DFT results

Within r2SCAN meta-GGA, TiTa3S8 [P-3m1] is found to have a width of the hyperbolic range of photon energy of 0.31 eV, a chroma C* of 19, a lightness L* of 70, a redness a* of -5, a yellowness b* of 18 and a least plasma energy over polarisations of 1.53 eV.

Sr₃Pd₂Cu [P3̄m1, trigonal] was studied in r2SCAN meta-GGA, where its width of the hyperbolic range of photon energy equals 0.00 eV, its chroma C* equals 10, its lightness L* equals 81, its redness a* equals -3, its yellowness b* equals 10 and its least plasma energy over polarisations equals 4.54 eV.

Ga₇N₆ [P3m1, trigonal] was studied in r2SCAN meta-GGA, where its width of the hyperbolic range of photon energy equals 0.58 eV, its chroma C* equals 2, its lightness L* equals 52, its redness a* equals -2, its yellowness b* equals 1 and its least plasma energy over polarisations equals 0.69 eV.

Within r2SCAN meta-GGA, ThAl₃C₃ [P6₃/mmc, hexagonal] is found to have a width of the hyperbolic range of photon energy of 0.59 eV, a chroma C* of 6, a lightness L* of 66, a redness a* of -5, a yellowness b* of -3 and a least plasma energy over polarisations of 1.13 eV.

NbTeS₄ [Cmc2₁, orthorhombic] was studied in r2SCAN meta-GGA, where its width of the hyperbolic range of photon energy equals 0.36 eV, its chroma C* equals 4, its lightness L* equals 66, its redness a* equals 3, its yellowness b* equals 3 and its least plasma energy over polarisations equals 1.05 eV.

ScGa₂Al [P4/mmm, tetragonal] was studied in r2SCAN meta-GGA, where its width of the hyperbolic range of photon energy equals 0.00 eV, its chroma C* equals 4, its lightness L* equals 86, its redness a* equals -3, its yellowness b* equals -1 and its least plasma energy over polarisations equals 6.41 eV.

Pd₅CdS [P4/mmm, tetragonal] was studied in r2SCAN meta-GGA, where its width of the hyperbolic range of photon energy equals 0.00 eV, its chroma C* equals 2, its lightness L* equals 81, its redness a* equals 2, its yellowness b* equals 2 and its least plasma energy over polarisations equals 3.08 eV.

Within r2SCAN meta-GGA, CoNiSi₄ [R3̄m, rhombohedral] is found to have a width of the hyperbolic range of photon energy of 0.00 eV, a chroma C* of 10, a lightness L* of 66, a redness a* of -3, a yellowness b* of -9 and a least plasma energy over polarisations of 5.73 eV.

Within r2SCAN meta-GGA, AuInGa [R3̄m, rhombohedral] is found to have a width of the hyperbolic range of photon energy of 0.00 eV, a chroma C* of 9, a lightness L* of 87, a redness a* of -3, a yellowness b* of -8 and a least plasma energy over polarisations of 7.29 eV.

Mg₂Au [P6₂22, hexagonal] was studied in r2SCAN meta-GGA, where its width of the hyperbolic range of photon energy equals 0.00 eV, its chroma C* equals 2, its lightness L* equals 93, its redness a* equals -1, its yellowness b* equals 2 and its least plasma energy over polarisations equals 5.79 eV.

LaNi2Si2 [I4/mmm] was studied in r2SCAN meta-GGA, where its width of the hyperbolic range of photon energy equals 0.00 eV, its chroma C* equals 2, its lightness L* equals 70, its redness a* equals 1, its yellowness b* equals 1 and its least plasma energy over polarisations equals 4.37 eV.

Ba₂Pd [P4₂/mnm, tetragonal] was studied in r2SCAN meta-GGA, where its width of the hyperbolic range of photon energy equals 0.00 eV, its chroma C* equals 24, its lightness L* equals 74, its redness a* equals 8, its yellowness b* equals 23 and its least plasma energy over polarisations equals 1.73 eV.